DFT results

| compound | case | functional | remark | result |
|---|---|---|---|---|
| loss of one O atom from adsorbed MoO2I to the surface, forming MoOI* and O*, on Si-terminated MoSi2(112) in the tetragonal phase | - | RPBE//rev-vdW-DF2 | the surface itself rearranges; only an estimate, as no saddle converged | transition-state energy relative to the adsorbed reactant 0.74 eV |
| COOH(a) → CO(a) + OH(a), CoAl(110), Al/Co termination | - | r2SCAN+rVV10//rev-vdW-DF2 | the same calculation in rev-vdW-DF2 missed its lab check; the slab's lower magnetic state isn't used | transition-state energy relative to the adsorbed reactant 0.61 eV |
| the reaction Ru(dmbd)(CO)3* → Ru(dmbd)(CO)2* + CO* on Ru(0001) precovered with 10.1 H per nm² | 1.59 nm² cell, dmbd: 2,3-dimethylbutadiene | rev-vdW-DF2 | this method missed its lab check on clean surfaces' barriers; the search may have missed a lower arrangement of the layer | transition-state energy relative to the adsorbed reactant 0.16 eV; apparent activation barrier, referenced to the gas-phase reactant -2.96 eV; transition-state energy relative to that on the clean surface, both referenced to the gas phase 0.60 eV |
| CH2C(CH2)NH(ads) → CH2C(CH2)N(ads) + H(ads) on Si-terminated NiSi2(111) | - | optB88-vdW//rev-vdW-DF2 | the same calculation in rev-vdW-DF2 missed its lab check | transition-state energy relative to the adsorbed reactant 1.39 eV |
| C2H4* → CH2CH* + H* on Mo(111) | - | r2SCAN+rVV10//rev-vdW-DF2 | the same calculation in rev-vdW-DF2 missed its lab check | transition-state energy relative to the adsorbed reactant 0.73 eV; apparent activation barrier, referenced to the gas-phase reactant -1.06 eV |
| elementary step CH3C(CH)N* → CH3C(C)N* + H* at the Al/Ni-terminated (110) surface of NiAl | - | RPBE//rev-vdW-DF2 | - | transition-state energy relative to the adsorbed reactant 1.10 eV |
| reaction Ni(dmap)2* → Ni(CH3N(CH2)CH2CH(CH3)O)(dmap)* + H* on Ni-terminated δ-Ni2Si(100) (axes b < a < c) | dmap: 1-dimethylamino-2-propoxide | rev-vdW-DF2 | this method missed its lab check | transition-state energy relative to the adsorbed reactant 1.11 eV; apparent activation barrier, referenced to the gas-phase reactant -1.53 eV |
| the reaction CH2OH* → CH2* + OH* on Rh(111) | - | optB88-vdW//rev-vdW-DF2 | the same calculation in rev-vdW-DF2 missed its lab check | transition-state energy relative to the adsorbed reactant 0.92 eV |
| reaction Ti(cyclo[CCHCHCHCH])(CH3)2(Cp)* → Ti(CH3)2(Cp)* + cyclo[CCHCHCHCH]* on Si-terminated C54-TiSi2(111) | - | RPBE//rev-vdW-DF2 | the path may rise further; only an estimate, as no saddle converged | transition-state energy relative to the adsorbed reactant 1.08 eV |
| Al(CH3)2Cl2(ads) → Al(CH3)2Cl(ads) + Cl(ads) on Al-terminated Al3Ta(110) | - | optB88-vdW//rev-vdW-DF2 | the same calculation in rev-vdW-DF2 missed its lab check; an earlier saddle may be higher | transition-state energy relative to the adsorbed reactant 0.61 eV |
| reaction Ir(cyclo[C(CHCH3)CHCHCHCH])* → Ir* + cyclo[C(CHCH3)CHCHCHCH]* on Ir(111) precovered with 5.8 O per nm² | 1.03 nm² cell | r2SCAN+rVV10//rev-vdW-DF2 | the same calculation in rev-vdW-DF2 missed its lab check on clean surfaces' barriers; the path may rise further; only an estimate, as no saddle converged | transition-state energy relative to the adsorbed reactant 1.50 eV; E_TS − E(separately adsorbed products) 1.82 eV |
| reaction cyclo[CCHCHCHCH]* → cyclo[CCHCCHCH]* + H* on N-terminated ε-TaN(10-11) | - | optB88-vdW//rev-vdW-DF2 | the same calculation in rev-vdW-DF2 missed its lab check | transition-state energy relative to the adsorbed reactant 1.80 eV |
| CH3C(C)CH* dissociation into CH3CC* and CH* on Ni(111) | - | r2SCAN+rVV10//rev-vdW-DF2 | the same calculation in rev-vdW-DF2 missed its lab check | transition-state energy relative to the adsorbed reactant 0.96 eV |
| I elimination from cyclo[CH(SiI3)CHCHCHCH]* to give cyclo[CH(SiI2)CHCHCHCH]* + I* on the Si-terminated (011) face of IrSi (b < a < c) | - | RPBE//rev-vdW-DF2 | - | transition-state energy relative to the adsorbed reactant 1.05 eV; apparent activation barrier, referenced to the gas-phase reactant 0.55 eV |
| SiH3(ads) → SiH2(ads) + H(ads) on Si-terminated NbSi2(10-12) | - | rev-vdW-DF2 | this method missed its lab check | transition-state energy relative to the adsorbed reactant 0.15 eV |
| Mo(C6H6)(NH3)_ads → Mo(C6H6)_ads + NH3_ads on Mo2N(001) (β phase, Mo/N surface termination) | - | RPBE//rev-vdW-DF2 | close to its periodic image, so may depend on the cell's size | transition-state energy relative to the adsorbed reactant 0.83 eV |
| NH2NH* dissociation into NH2* and NH* on W(110) | - | RPBE//rev-vdW-DF2 | - | transition-state energy relative to the adsorbed reactant 0.38 eV |